Q: What does r2SCAN ΔSCF on r2SCAN+rVV10 geometries give for a surface Al atom (bonded to 3 O, and to I of the adsorbate; 0.6 Å above the adsorbate-free surface's top heavy atom; one of 2 alike) beside reacted SiH2I2 (split into SiH (on O), H (on Al) and 2 × I (on Al)) on bare (0001) surface of α-Al2O3 (coverage 0.73 per nm²) (remark: its lab check passed, but had no case like this; other products may be lower)?
A: The Al 2p3/2 binding energy shift relative to the substrate peak is -0.48 eV, the initial-state component of the Al 2p3/2 binding energy shift with respect to the substrate line is -0.50 eV and the final-state relaxation term in BE(Al 2p3/2) − BE(substrate Al 2p3/2) is 0.02 eV.